Simulation summary

*AlHF → *AlH + *F over Pt(111) was studied in optB88-vdW//rev-vdW-DF2 (remark: the same calculation in rev-vdW-DF2 missed its lab check; the saddle has no imaginary mode on a rigid slab), where its activation energy from the adsorbed reactant equals 1.64 eV. CHF3 adsorbate on a bare m-HfO2(001) slab (undissociated, 0.95 molecules/nm²) was studied in r²SCAN+rVV10 (remark: the surface is metastable, as it has a lower form; a bond of the surface opens), where its closest bonding distance of adsorbate F to surface Hf equals 2.35 Å, its largest-magnitude change in C-F bond length on adsorption (signed) equals 0.062 Å and its largest-magnitude change in C-H bond length on adsorption (signed) equals -0.004 Å. One impact of a neutral 25 eV Ar atom on Si(100)-(2×1), with one H on each dimer atom, after 6.8 exchanges per nm² of H for Cl (incident along the normal, on a line that passes 1.95 Å from Cl 1.9 Å above the top and 1.23 Å from Si 2.5 Å below the top, slab at 0 K) was studied in r²SCAN molecular dynamics (remark: not checked against measurements; a longer run might end differently; one trajectory, not a mean), where its number of ruptured substrate bonds in the final configuration equals 0.00. H_i in a-In-Si-Zn-O (In:Si:Zn = 3:1:2) (number of atoms: 145, sample index: 6, Fermi level: CBM, reference: ½H2) was studied in HSE06 (relaxed in HSE06) (remark: a learned potential made the glass; not checked against measurements; includes a lasting rearrangement of the glass), where its formation energy of a hydroxyl with two nearby trapped electrons at the most stable site in charge state -1 equals -0.30 eV. The point defect B_i in 3R-MoS2 was studied in r²SCAN+rVV10 (remark: the spin is unsure; a lower state may be missing), where its number of unpaired electrons (q = -2) equals 1. The point defect P_Si in zircon-type ZrSiO4 (overall spin moment 1 μB when the defect charge is 0, 0 μB when it is -1, metastable arrangement when it is 0) was studied in hybrid DFT (HSE06) (remark: one charge is never the lowest (negative U); it has rearranged away from the named sites), where its (0/1−) thermodynamic transition level above the valence band edge equals 4.58 eV and its (0/1−) thermodynamic transition level below the conduction band edge equals 1.88 eV. Within r²SCAN+rVV10, polar orthorhombic (Pca21) Hf0.5Zr0.5O2 with Ba on 3.12% of the cation sites and compensating vacancies on 1.56% of the O sites (epitaxially strained to the (001) plane of the polar phase at 0% biaxial strain, in its own lowest-energy orientation, single Zr16Hf15BaO63 SQS) (remark: not checked against measurements) is found to have a calculated E_gap (counting any defect levels) of 4.32 eV. An O atom (bonded to Ru, and to Si of the surface; one of 2 alike) of intact adsorbed RuO4 on Cl/Si0.5Ge0.5(100)-(2×1) with two Cl per dimer, one on each atom (surface coverage 0.82 nm⁻²) was studied in r²SCAN ΔSCF on r²SCAN+rVV10 geometries (remark: not checked against measurements; one random arrangement of the alloy; at best metastable, as a reacted form is lower; a bond of the surface opens), where its O 1s CLS in the initial-state approximation, relative to O bonded to Ru in isolated RuO4 molecules equals -0.93 eV. An ordered monolayer of the carboxylic acid C7H6O2 (R-COOH → RCOO* + H*, R = phenyl, H* on a surface anion) on bare tetragonal SrTiO3(001), SrO-ended (4.95 molecules per square nanometre, with 3 in the computational cell) was studied in BEEF-vdW on rev-vdW-DF2 geometries (remark: this kind of calculation missed its lab check; such changes were mostly too negative), where its coating-induced vacuum level shift without band bending equals 1.77 eV. Within harmonic transition-state theory on RPBE//rev-vdW-DF2, the reaction Sc(acac)3* → Sc(CH3C(O)CHC(CH2)O)(acac)2* + H* on Al/Sc-terminated Al3Sc(111) precovered with 2.5 CH3CH(CH2)CH3 per nm² (2.03 nm² cell, acac: acetylacetonate) (remark: may be too fast, as any rise to the separated fragments isn't counted) is found to have a base-10 logarithm of the reaction probability per incident gas molecule at 300 °C, if not blocked by the layer of -43.2. Within LAK on r²SCAN geometries, a Zn atom (neighbours O at 2.01, 2.04, 2.05 and 2.13 Å; H at 1.76 Å; nearest metal Zn at 2.78 Å; 1.76 Å from the defect) at an O vacancy holding one H (charge +1; as H on metal; the missing O was bonded to 1 In and 3 Zn; nearest metals Zn at 1.8 Å, Zn at 2.0 Å, In at 2.4 Å, Zn at 2.5 Å and Zn at 3.0 Å) in indium zinc oxide (amorphous, 1 In per 3 Zn) (remark: such values missed their lab check; a learned potential made the glass) is found to have a ⁶⁷Zn quadrupolar coupling constant C_Q of -18.0 MHz and an electric field gradient asymmetry parameter of 0.13. A C atom (in C12H33HfN4; bonded to 2 H, N and C; C-N 1.46 Å, C-C 1.52 Å; one of 2 alike) of reacted Hf(NEtMe)4 (turned into C12H33HfN4 (with H from the slab, on O)) on hydroxylated cubic bixbyite In2O3(111) (3.4 bridging OH/nm²) (surface coverage 0.56 nm⁻²) was studied in r²SCAN ΔSCF on r²SCAN+rVV10 geometries (remark: not checked against measurements; other products may be lower), where its C 1s binding energy shift relative to C bonded to 2 H, N and C in gas-phase Hf(NEtMe)4 equals -0.86 eV, its initial-state core-level binding-energy shift of C 1s relative to C bonded to 2 H, N and C in TEMAH gas equals 0.11 eV and its final-state term of the C 1s CLS (total minus initial-state part) relative to C bonded to 2 H, N and C in gaseous TEMAH equals -0.97 eV.